Calculations on RbLiO (F-43m) with MVS yield a median of the energy distribution of optical transitions of 7.458 eV.

With RS-DDH, we obtain for ClLi2ORb (#123) a median of the energy distribution of optical transitions of 12.24 eV.

With TASK, we obtain for Cl6InNaRb2 (#225) a median of the energy distribution of optical transitions of 12.64 eV.

With mBJ, we obtain for LiPSr (#194) (cell parameters taken from LiSrAs) a median of the energy distribution of optical transitions of 4.507 eV.